{"formula": "orthorhombic FePt2Co2", "sg": "Imm2", "xc": "PBEsol+DMFT", "largest paramagnetic-state d-shell local moment at long times [μB]": 2.377, "largest instantaneous d-electron local moment [μB]": 2.689}
{"formula": "cubic GaLiK2F6", "sg": "Fm-3m", "case": "under 2.5 GPa", "xc": "GLLB-SC", "average electron effective mass [m0]": 0.86}